Computed values

Compound	Symmetry	Functional	Result
InBaCsTe$_{3}$	No. 63	DFT (r2SCAN)	crystallographic density D$_{x}$ 4.60 g cm⁻³; energy above the lowest-energy combination of other phases 42 meV/atom; E$_{coh}$ per atom 3.28 eV/atom
Co$_{3}$Fe$_{2}$	No. 166	DFT (r2SCAN)	crystallographic density D$_{x}$ 8.48 g cm⁻³; energy above the lowest-energy combination of other phases 82 meV/atom; E$_{coh}$ per atom 4.80 eV/atom; total DOS at the Fermi energy 0.74 per eV per atom
PtMgYLi	No. 216	DFT (r2SCAN)	crystallographic density D$_{x}$ 6.82 g cm⁻³; energy above the lowest-energy combination of other phases 75 meV/atom; E$_{coh}$ per atom 3.95 eV/atom; total DOS at the Fermi energy 0.88 per eV per atom
BaOsO3	Pm-3m	DFT (r2SCAN)	crystallographic density D$_{x}$ 9.55 g cm⁻³; energy above the lowest-energy combination of other phases 92 meV/atom; E$_{coh}$ per atom 5.64 eV/atom; total DOS at the Fermi energy 0.20 per eV per atom